formula	symmetry	system	theory	remark	result	measured
Ge1 Sn1 Te2	Cm	In_{Sn}, 1 out of 9	r2SCAN meta-GGA	doubtful: the cells may differ in a second way, such as a distortion that only some of them made, so their differences needn't come from the stated change	substitution energy E_sub -0.1 eV	-
Al1 N3 Sc1 Y1	Pm	-	DFT (PBE)	-	calculated maximum gap around the Fermi energy 0.668 eV; calculated HOMO-LUMO energy gap ΔEHL 0.668 eV	-
AuSn2	I4/mmm	(001) surface, 6.5 Å film	MACE-MPA-0 (machine-learned potential)	-	surface energy 0.3 J m-2	-
(11-20) C1 Ge1 Si2 surface	P3m1	5.3 Å thin film	PET-OMat-S (machine-learned potential)	-	surface energy 1.0 J m-2	-
(001) rock-salt YN surface	-	7.4 Å thin film	r2SCAN meta-GGA	-	E_vac − E_CBM 2.5 eV	-
Ca1 Mg1 O8 Ti4	Amm2	-	MACE-MPA-0 (machine-learned potential)	-	shear sound speed (polycrystalline) 4.029 km/s; elastic Debye temperature θD 613.2 K	-
S2 Sn1 Ta1	P6_3/mmc	neutral Vac_{Ta}, 32-atom simulation cell	DFT (PBE)	doubtful: the k-mesh, or the interpolation on it, may be too coarse	average DOS within approximately ±0.4 eV of the Fermi level 0.354 states/eV per atom	-
(10-10) WZ AlAs surface	-	10.4 Å thin film	DFT (PBEsol)	-	VBM depth below vacuum 5.4 eV	AlAs (F-43m): ionisation energy = 6 eV